First-principles data

r²SCAN run on Pt2Zr2GeSi (space group R3m) finished: harmonic average of the effective mass of holes over crystal directions = 0.407 m_e
r²SCAN run on K2SCl4IBr (space group I4) finished: harmonic average of the effective mass of holes over crystal directions = 1.295 m_e, maximum zone-centre phonon frequency ω_max of the modelled cell = 332.3 cm-1, mixing enthalpy with respect to I4/m K2SCl4Br2 and I4/m K2SCl4I2 = 5.330 meV atom⁻¹
AK13 run on CuPS4 (space group P-1) finished: harmonic average of the effective mass of holes over crystal directions = 2.938 m_e
BEEF-vdW run on ThAg2Br6 (space group P-31m) (remark: doubtful) finished: harmonic average of the effective mass of holes over crystal directions = 1.654 m_e